First-principles data

| Crystal | Symmetry | Functional | Result | experiment |
|---|---|---|---|---|
| NiGeI | P4/nmm | r2SCAN+rVV10 | V/N 21.5 Å³ per atom | - |
| CrFeCoGe | No. 119 | r2SCAN meta-GGA | V/N 11.8 Å³ per atom | - |
| Fe2O3 | Cc | DFT (PBE) | heat of formation -1.25 eV atom⁻¹ | Fe2O3 (α, R-3c): formation enthalpy -824.2 kJ/mol, or -1.708 eV/atom (298 K) |
| LiCo₃Si₂ | No. 164 | r2SCAN meta-GGA | net magnetization 0.00 μB/atom | - |